Hf3Ni (Cmcm) by DFT (r2SCAN) → mean Bader charge (Hf) 0.63 e, mean Bader charge (Ni) -1.90 e
ScPt2Sn (Fm-3m) by DFT (r2SCAN) → permittivity at 633 nm (ε1) -7.9, permittivity at 633 nm (ε2) 6.6